First-principles data

| Compound | Space group | System | Theory | Remark | Formation energy with Fermi level in mid gap [eV] |
|---|---|---|---|---|---|
| indium gallium zinc oxide | R3m | vanadium substituting for Ga, in the growth limit that most favours this defect | r²SCAN with HSE06 band edges | - | -0.81 |
| M'-LuTaO4 | P2/c | Cl on O's site, site 4g at 0.25 0.08 0.59, in the growth that favours it most | r²SCAN with HSE06 band edges | further charges may be stable | 1.01 |
| lithium hafnate | C2/c | F_O defect, Wyckoff site 8f, x = 0.23, y = 0.42, z = 0.51, optimal growth conditions for forming this defect | r²SCAN with HSE06 band edges | further charges may be stable | -0.81 |
| BeAl2SiN4 | I-42m | P_Si defect, in the growth limit that most favours this defect | r²SCAN with HSE06 band edges | - | -0.62 |
| KScO2 | R-3m | Sc_i defect, in the growth limit that most favours this defect | r²SCAN with HSE06 band edges | further charges may be stable | 3.32 |
| AgAlTe2 | I-42d | Mn on Al's site, in the growth that favours it most | r²SCAN+rVV10 with HSE06 band edges | further charges may be stable | -0.03 |
| rhombohedral BaTiO3 | R3m | Co on Ti's site, in the growth that favours it most | r²SCAN with HSE06 band edges | - | 0.58 |
| Ba5Re3O15Cl | P63cm | V_O defect, 12d site (0.13, 0.39, 0.94), growth conditions most favorable to the defect | r²SCAN with HSE06 band edges | further charges may be stable | -1.02 |
| Sc2GeSe4 | Fd-3m | Mn on Ge's site, in the growth that favours it most | r²SCAN+rVV10 with HSE06 band edges | Its formation energy is below zero at every Fermi level, so either the crystal takes up this defect in bulk, or a competing phase that would limit it isn't listed | -0.56 |
| BaNbSbO6 | P-31c | La on Ba's site, in the growth that favours it most | r²SCAN with HSE06 band edges | - | -0.53 |
| calcium pyroantimonate | Imma | Cl_O defect, 8h site at (0, 0.09, 0.27), under the most favorable growth conditions for the defect | r²SCAN with HSE06 band edges | further charges may be stable | 0.70 |
| AgGeSbO5 | C2/c | Sb_Ge defect, in the growth limit that most favours this defect | r²SCAN with HSE06 band edges | further charges may be stable | 0.72 |
| LiBa2ReN4 | P21/m | Ba_Li defect, in the growth limit that most favours this defect | r²SCAN with HSE06 band edges | further charges may be stable | 0.34 |
| KBOF2 | P21/c | F_O defect, Wyckoff position 4e (0.2, 0.14, 0.3), at the chemical potential limit most favorable to the defect | r²SCAN with HSE06 band edges | - | 0.78 |
| Pb3ZrTi2O9 | Pmm2 | Ti_Zr defect, in the growth limit that most favours this defect | r²SCAN with HSE06 band edges | Its formation energy is below zero at every Fermi level, so either the crystal takes up this defect in bulk, or a competing phase that would limit it isn't listed | -0.31 |
| BaSiN2 | Cmce | Ce_Ba defect, in the growth limit that most favours this defect | r²SCAN with HSE06 band edges | - | 0.70 |
| Dy2OS2 | P21/c | O on S's site, site 4e at 0.18 0.63 0.58, in the growth that favours it most | r²SCAN with HSE06 band edges | - | 1.43 |
| MgZn7O8 | Cm | Cl on O's site, site 2a at 0.28 0 0.67, in the growth that favours it most | r²SCAN with HSE06 band edges | further charges may be stable | -0.46 |
| Al2SbAs | P-4m2 | Mn on Al's site, in the growth that favours it most | r²SCAN+rVV10 with HSE06 band edges | - | 0.90 |
| Hg2GeO4 | Fddd | F_O defect, chemical potential limit: equilibrium with host decomposition phases | r²SCAN+rVV10 with HSE06 band edges | - | 0.16 |
| anti-Ruddlesden-Popper Ca4Sb2O | I4/mmm | F_O defect, in the growth limit that most favours this defect | r²SCAN+rVV10 with HSE06 band edges | further charges may be stable | -0.38 |
| Zn4O(AsO4)2 | P21/c | Mo_As defect, Wyckoff position 4e (0.34, 0.5, 0.73), at the chemical potential limit most favorable to the defect | r²SCAN with HSE06 band edges | further charges may be stable | -0.15 |
| BaNiO2 | Cmcm | Pr_Ba defect, in the growth limit that most favours this defect | r²SCAN with HSE06 band edges | further charges may be stable | 1.15 |
| monoclinic hafnium oxide | - | C_Hf defect, in the growth limit that most favours this defect | r²SCAN with HSE06 band edges | - | 2.18 |
| α-hafnium tungstate | - | Nb_W defect, 4a site at x = 0.85, y = 0.85, z = 0.85, growth conditions giving the lowest defect formation energy | r²SCAN with HSE06 band edges | further charges may be stable | 0.95 |
| KNaSmTaO5 | P4/nmm | Na on K's site, in the growth that favours it most | r²SCAN with HSE06 band edges | - | 0.59 |
| Sr2CoTaO6 | Fm-3m | W_Ta defect, in the growth limit that most favours this defect | r²SCAN with HSE06 band edges | further charges may be stable | -0.13 |
| CdGaAsS | R3m | Gd_Cd defect, in the growth limit that most favours this defect | r²SCAN with HSE06 band edges | further charges may be stable | 1.38 |
| Ta9VO25 | I-4 | native vanadium interstitial, in the growth limit that most favours this defect | r²SCAN with HSE06 band edges | further charges may be stable | -1.07 |
| rutile TiO2 | P42/mnm | interstitial B, in the growth that favours it most | r²SCAN with HSE06 band edges | further charges may be stable | -3.78 |
| CaZr2TeO8 | Cmmm | Nb_Zr defect, in the growth limit that most favours this defect | r²SCAN with HSE06 band edges | - | 0.03 |
| copper(I) dicyanamide | Cmcm | Mg_Cu defect, chemical potential limit: equilibrium with host decomposition phases | r²SCAN+rVV10 with HSE06 band edges | - | 0.93 |